Formula; System; Method; Remark; E_elec(products) − E_elec(reactants) [eV]; Reaction free energy ΔG(T = 200 °C, p_i = 1 bar for each gas) [eV]; Reaction free energy ΔG(T = 300 °C, p_i = 1 bar for each gas) [eV]; Reaction free energy ΔG(T = 400 °C, p_i = 1 bar for each gas) [eV]
the reaction Mo(CH2CHCHCH2)3(g) + 3 chd(g) → Mo(s) + 3 cyclo[CH2CH2CH2CH2CHCH](g) + 3 CH2CHCCH(g); chd: 1,3-cyclohexadiene; r²SCAN+rVV10//rev-vdW-DF2; this method missed its lab check, putting depositions too far uphill; 2.96; 0.77; 0.33; -0.10
reaction 1.321 TaSi2(s) + TaCl5(g) → 0.4643 Ta5Si3(s) + 5/4 SiCl4(g); -; rev-vdW-DF2; this method missed its lab check, putting depositions too far uphill; -0.11; -0.18; -0.19; -0.21
reaction Ir(Me-amd)(CO)2(g) → Ir(s) + CH3CHNCH3(g) + HCN(g) + 2 CO(g) + 1/2 H2(g); Me-amd: N,N'-dimethylacetamidinate; optB88-vdW//rev-vdW-DF2; this method missed its lab check, putting depositions too far uphill; 3.03; 0.31; -0.18; -0.67
the reaction RhCp(CO)2(g) + 5/2 O3(g) → Rh(s) + 3/4 CpH(g) + CO2(g) + 9/4 CO(g) + 5/2 O2(g) + 1/4 H2O(g); -; r²SCAN+rVV10//rev-vdW-DF2; this method missed its lab check, putting depositions too far uphill; -7.86; -10.16; -10.62; -11.07
reaction Co(acac)2(g) + 2 SiH4(g) → CoSi2(s) + 3 C2H2(g) + 4 CO(g) + 8 H2(g); acac: acetylacetonate; r²SCAN+rVV10//rev-vdW-DF2; this method missed its lab check, putting depositions too far uphill; 13.01; 3.54; 1.88; 0.21
net ALD reaction Mo(CO)6(g) + 2/3 Si3H8(g) → MoSi2(s) + 8/3 H2(g) + 6 CO(g); -; r²SCAN+rVV10//rev-vdW-DF2; this method missed its lab check, putting depositions too far uphill; 3.29; -1.38; -2.27; -3.14
reaction Ru(dmpd)2(g) + 14 (CH3)2NNH2(g) → Ru(s) + 14 CH3NCH2(g) + 14 HCN(g) + 25 H2(g); dmpd: 2,4-dimethylpentadienyl; rev-vdW-DF2; this method missed its lab check, putting depositions too far uphill; 26.92; -6.57; -12.07; -17.63
reaction Ru(dmbd)(CO)3(g) + 6 Al(C2H5)3(g) → RuAl6(s) + dmbd(g) + 9 C2H4(g) + 9 C2H6(g) + 3 CO(g); dmbd: 2,3-dimethylbutadiene; r²SCAN+rVV10//rev-vdW-DF2; this method missed its lab check, putting depositions too far uphill; 2.19; -7.42; -9.29; -11.11
reaction Ni(acac)2(g) + 2/3 Si3H8(g) → NiSi2(s) + 3 C2H2(g) + 4 CO(g) + 20/3 H2(g); acac: acetylacetonate; rev-vdW-DF2; this method missed its lab check, putting depositions too far uphill; 11.83; 2.39; 0.74; -0.93
the reaction Rh(CH2CHCH2)3(g) + Al(CH3)3(g) + 7/3 H2(g) → RhAl(s) + 29/9 CH3CHCH2(g) + 7/3 CH4(g); -; r²SCAN+rVV10//rev-vdW-DF2; this method missed its lab check, putting depositions too far uphill; -5.77; -6.37; -6.56; -6.75